{"compound": "AgP₁₅", "space_group": "P-1, triclinic", "system": "germanium substitutional on phosphorus, Wyckoff position 2i (0.37, 0.55, 0.63), at the chemical potential limit that most favours the defect", "method": "r2SCAN+rVV10 with HSE06 band edges", "formation energy at the VBM for charge state +1 [eV]": 0.57, "formation energy at the VBM for charge state 0 [eV]": 0.56, "formation energy at the VBM for charge state -1 [eV]": 1.24}
{"compound": "GeAsSe", "space_group": "Pnna, orthorhombic", "system": "nitrogen substitutional on selenium, at the allowed chemical potentials that minimize its formation energy", "method": "r2SCAN+rVV10 with HSE06 band edges", "formation energy at the VBM for charge state +1 [eV]": 2.56, "formation energy at the VBM for charge state 0 [eV]": 2.93, "formation energy at the VBM for charge state -1 [eV]": 3.70}
{"compound": "Cs₃IO₅", "space_group": "Cmcm, orthorhombic", "system": "oxygen-site vacancy, 8g, (x, y, z) = (0.19, 0.75, 0.25), μi fixed by the compound's decomposition phases", "method": "r2SCAN with HSE06 band edges", "remark": "further charges may be stable", "formation energy at the VBM for charge state +2 [eV]": -1.59, "formation energy at the VBM for charge state +1 [eV]": -1.14, "formation energy at the VBM for charge state 0 [eV]": 0.40}
{"compound": "SrMg₃TiN₄", "space_group": "I4₁/a, tetragonal", "system": "vanadium substitutional on magnesium, at (0.02, 0.41, 0.06), Wyckoff 16f, defect E_form minimized over allowed chemical potentials", "method": "r2SCAN with HSE06 band edges", "formation energy at the VBM for charge state -3 [eV]": 12.40}